First-principles data

| crystal | space group | system | method | remark | density of electronic states g(E) within roughly 0.2 eV on either side of the Fermi level [states/eV per atom] |
|---|---|---|---|---|---|
| Sr₂PdAg | P4/mmm | (110) surface, t_film = 10.6 Å | hybrid DFT (HSE06) | doubtful | 0.440 |